Simulation summary

At the r2SCAN+rVV10, harmonic level, hexagonal ordered Rb0.5Na0.5Hg2 in P6/mmm, #191 shows a lowest optical phonon at Γ (negative if imaginary) by r2SCAN of 27 cm⁻¹, a highest phonon at Γ without the LO shift by r2SCAN of 132 cm⁻¹, a lowest phonon among the waves that double the cell (negative if imaginary) by r2SCAN of 10 cm⁻¹, a most imaginary phonon (negative, or 0 if there is none) by r2SCAN of 0 cm⁻¹, a top of the phonon spectrum by r2SCAN of 138 cm⁻¹ and a mean phonon frequency by r2SCAN of 68 cm⁻¹.
At the r2SCAN, harmonic level, triclinic iron aluminum silicide Fe3Al2Si3 in P-1, #2 shows a lowest optical phonon at Γ (negative if imaginary) by r2SCAN of 129 cm⁻¹, a highest phonon at Γ without the LO shift by r2SCAN of 601 cm⁻¹, a lowest phonon among the waves that double the cell (negative if imaginary) by r2SCAN of 104 cm⁻¹, a most imaginary phonon (negative, or 0 if there is none) by r2SCAN of 0 cm⁻¹, a top of the phonon spectrum by r2SCAN of 601 cm⁻¹ and a mean phonon frequency by r2SCAN of 313 cm⁻¹.
At the r2SCAN, harmonic level, orthorhombic thorium germanide ThGe2 in Cmcm, #63 shows a lowest optical phonon at Γ (negative if imaginary) by r2SCAN of -54 cm⁻¹, a highest phonon at Γ without the LO shift by r2SCAN of 214 cm⁻¹, a lowest phonon among the waves that double the cell (negative if imaginary) by r2SCAN of -71 cm⁻¹, a most imaginary phonon (negative, or 0 if there is none) by r2SCAN of -71 cm⁻¹ and a top of the phonon spectrum by r2SCAN of 223 cm⁻¹.
At the r2SCAN, harmonic level, tetragonal hafnium molybdenum silicide Hf5MoSi4 in P4/m, #83 shows a lowest optical phonon at Γ (negative if imaginary) by r2SCAN of 97 cm⁻¹, a highest phonon at Γ without the LO shift by r2SCAN of 445 cm⁻¹, a lowest phonon among the waves that double the cell (negative if imaginary) by r2SCAN of 64 cm⁻¹, a most imaginary phonon (negative, or 0 if there is none) by r2SCAN of 0 cm⁻¹, a top of the phonon spectrum by r2SCAN of 445 cm⁻¹ and a mean phonon frequency by r2SCAN of 221 cm⁻¹.